Calculated properties

Q: What does PBEsol give for Ag3Ga2InSe6 (C2/m, no. 12)?
A: The ΔH_f is -0.30 eV per atom.

Task: estimate the PBEsol result for BaPdZn2 (R3m, no. 160).
Answer: electronic density of states near the Fermi level (within about 0.2 eV) 0.581 states/eV per atom, mean Fermi velocity ⟨v_F⟩ 5.211 10⁵ m/s, Hill-averaged shear modulus G_H 18.52 GPa, aggregate Young's modulus Y (VRH) 49.65 GPa, elastic constant C11 107.5 GPa and elastic constant C12 56.81 GPa